Computed values

Formula; Case; Method; Remark; Harmonic vibrational wavenumber ν̃ [1/cm]
α-cristobalite SiO2(101) with 4.9 single silanols per nm²; band of the bend of OH bonded to Si and Y (one mode per cell) at the reacting site before the step Y-O-H* + HfCl4 → Y-O-HfCl3* + HCl (earlier: YCp3 binds at O-H and loses Cp as CpH, then H2O replaces the grafted group's Cp with OH, releasing CpH (twice)), 1.6 nm² cell; DFT-PBEsol; "such values missed their lab check in r2SCAN+rVV10; one OH had gained or lost an atom beforehand, which the equation doesn't show"; 902